Simulation summary

Cu3SbSe4 in P-43m by DFT-LDA => density of states within about 0.4 eV of the Fermi level 0.457 states/eV per atom
trigonal In$_3$CuCo in P3m1, trigonal by r²SCAN => density of states within about 0.4 eV of the Fermi level 0.408 states/eV per atom
Hf3C2Sn in P63/mmc by r²SCAN+SOC => density of states within about 0.4 eV of the Fermi level 0.238 states/eV per atom
TaZn7 in Fm-3m, neutral Ta-on-Zn antisite (next to 12 Zn), 32-atom cell by r²SCAN => density of states within about 0.4 eV of the Fermi level 0.267 states/eV per atom